Computed values

RPBE ΔSCF on r2SCAN+rVV10 geometries predicts that a surface Al atom (bonded to 8 Al, and to C of the adsorbate; 0.3 Å above the adsorbate-free surface's top heavy atom) beside intact adsorbed hexafluorobutadiene on bare Al(111) surface (coverage 0.91 per nm²) (remark: its lab check passed, but had no case like this; at best metastable, as a reacted form is lower) has an Al 2p3/2 binding energy (referenced to the Fermi level, calibrated to one measured line) of 72.59 eV and an Al 2p3/2 binding energy shift relative to the substrate peak of -0.06 eV.
DD-PBE0 on HSE06 geometries gives the Ga_Si–As_Si center in low quartz (silicon dioxide) (charge +1, spin 1/2, about C1 symmetry, nucleus: O with 1 Si at 1.70 Å and 1 Ga at 1.94 Å, with the most spin) (remark: HSE06, which gave the structure, may spread the hole too far) an isotropic ¹⁷O hyperfine constant A_iso of -64.5 MHz, an axial component of the ¹⁷O hyperfine tensor, (A∥ − A_iso)/2 of -137 MHz, an electric quadrupole interaction constant eQV_zz/h of O-17 of -14.8 MHz and a N↑ − N↓ in the atom's Voronoi cell of 0.923 electrons.
r2SCAN+rVV10 predicts that layered hexagonal GaN alloyed with Be and Ti (12.5% and 12.5% of the cation sublattice, respectively), flat layers imposed (stress-free, one quasi-random Ga36Be6Ti6N48 cell) has an average volume per cation of 21.55 Å^3 and a ratio of lattice constants c/a of 1.433.
rev-vdW-DF2 predicts that SiH2Cl2* on acac-precovered Si-terminated CoSi2(111) (3.4 acac per nm²) (1.49 nm² cell, acac: acetylacetonate) (remark: the surface itself rearranges; the layer rearranges into a lower form than its reference; an adsorbed state may be short-lived; the layer has a lower arrangement that the search missed) has a longest chlorine-silicon bond length in the adsorbate of 2.06 Å and a silicon–hydrogen bond length in the adsorbate of 1.48 Å.
LDA on r2SCAN+rVV10 geometries predicts that a vacuum-separated HfO2 (010) slab containing 6 cation planes and constructed from the non-centrosymmetric orthorhombic structure (space group Pca2_1) (polar axis c, 2×1 cell, bare, doped with 1 Si for Hf per 53 Å² cell, dopants in the outermost cation layer at the face with the higher vacuum level before doping) (remark: not checked against measurements) has an energy to dissolve Si, consuming low cristobalite and producing monoclinic HfO2 of -0.385 eV per Si and a doping-induced shift in the vacuum-level offset (high-E_vac side minus low-E_vac side, as assigned before doping) of -0.15 eV.
r2SCAN gives an O atom (bonded to 3 Ga; 3.80 Å from the defect) at an O vacancy (charge 0; the missing O was bonded to 2 Ga; nearest metals Ga at 1.7 Å, Ga at 1.7 Å, Zn at 2.7 Å, Ga at 2.9 Å and Zn at 3.1 Å) in non-crystalline In–Ga–Zn oxide with [In]:[Ga]:[Zn] = 1:4:1 (remark: not checked against measurements; a learned potential made the glass; with the core hole its sign may differ) an initial-state ΔBE(O 1s) vs. the O mean in the defect-free film of 0.24 eV and an initial-state O 1s core-level binding energy shift relative to the same atom in the defect-free structure of 0.23 eV.
r2SCAN+rVV10 predicts that germanium-doped Hf0.75Zr0.25O2 in the polar Pca2_1 phase, Ge on 3.12% of cation sites (stress-free, one quasi-random Hf23Zr8GeO64 cell, uniform polarization reversal through the tetragonal structure) (remark: this method missed its lab check; real films switch at far lower fields) has an intrinsic Ec from the steepest slope of the path (forward) of 13.2 MV/cm and a backward-switching intrinsic Ec, from the steepest gradient of the energy–polarization path of 12.5 MV/cm.
HSE06 ΔSCF on r2SCAN+rVV10 geometries gives a surface Hf atom (bonded to 6 O; 0.9 Å below the adsorbate-free surface's top heavy atom) beside reacted SiH3(NiPr2) (split into C6H16NSi (on Hf and O) and H (on Hf)) on bare (001) surface of monoclinic HfO2 (coverage 0.95 per nm²) (remark: its lab check passed, but had no case like this; the surface is metastable, as it has a lower form; its calibration, in a metal, may not carry over; other products may be lower; less sure for a transition metal in a compound) an EB(Hf 4f7/2) (adsorbate-free surface E_vac = 0, calibrated to one experimental line) of 22.06 eV.
LAK on r2SCAN geometries predicts that a Ga atom (bonded to 6 O; 3.76 Å from the defect) at an O vacancy (charge +2; the missing O was bonded to 2 Ga and 2 Zn; nearest metals Ga at 2.2 Å, Zn at 2.4 Å, Ga at 2.4 Å, Zn at 2.7 Å and Zn at 2.8 Å) in amorphous Ga-Zn-O with Ga:Zn = 2:1 (remark: such values missed their lab check; a learned potential made the glass) has a ⁷¹Ga NMR quadrupolar coupling parameter C_Q of 13.2 MHz.
HSE06-D3(BJ)//r2SCAN+rVV10 gives the reaction S (adatom) + Si (top layer) → S (top layer) + Si (adatom) (an adatom's exchange into the top layer) on clean Si(001)-2×1, strained by +3.0% in its plane (2.51 nm² cell) (remark: not checked against measurements; a bare dimer is flat rather than buckled in some state; a lower path may exist; a structure isn't fully relaxed; on this stretched face a flat dimer may be lower) a highest minimum-to-saddle barrier of 2.37 eV and a reverse barrier height Eb,rev of 0.92 eV.
HISS predicts that an O vacancy near the interface of orthorhombic Hf0.5Zr0.5O2(100) on amorphous Al2O3 (0.1 Å into the orthorhombic Hf0.5Zr0.5O2 from interface 2, total charge +1, reaction: H in the O vacancy → the vacancy + H on a nearby anion) (remark: one path at one site in one model; the reactants have a lower arrangement; not checked against measurements) has an Ea (forward) of 3.29 eV.
HSE06-D3(BJ)//r2SCAN+rVV10 predicts that the reaction ZnEt2 → ZnEt* + Et* (dissociative adsorption) on monolayer MoS2, with one top S in 16 missing (1.40 nm² cell) (remark: r2SCAN+rVV10 missed its lab check on barriers) has an Ea from the adsorbed state of 0.90 eV, a TS energy vs. separated reactants of 0.07 eV and an Ea,overall (largest energy increase from any state to a later one) of 0.90 eV.